Crystal & Case & Functional & Ionization energy [eV] \\
\hline
Ruddlesden-Popper distrontium titanate (100) surface & 7.7 Å thin film & r2SCAN+SOC & 4.11 \\